Simulation summary

PBEsol on HSE06 geometries predicts that a Si dangling bond (backed by three Si) (charge 0; spin moment 1 μB; 1.1 Å into the Si from the Si/SiO2 interface at the channel's upper face; nearest its centre are Si at 0.0 Å, Si at 2.3 Å and Si at 2.3 Å) in a stack of HfO2/nitrided-SiO2 gate stack on Si(001) (remark: atoms' shifts narrowly missed their lab check; one small model of the interface) has a defect-induced initial-state Si 2p binding-energy shift for one atom 3.2 Å from the defect center (lower-valued of 2 site types at that distance) of 0.00 eV, a defect-induced Si 2p BE shift without final-state effects (one atom 3.2 Å from the defect center, higher signed value of the 2 site types there) of 0.10 eV, a defect-induced Si 2p BE shift in the initial-state approximation (one atom, 3.4 Å from the defect center) of -0.05 eV, a defect-induced initial-state Si 2p binding-energy shift averaged over 2 atoms 3.7 Å from the defect center of -0.01 eV, a defect-induced initial-state Si 2p binding-energy shift averaged over 3 atoms 3.8 Å from the defect center of 0.02 eV and a defect-induced O 1s BE shift in the initial-state approximation (one atom, 3.9 Å from the defect center) of -0.02 eV.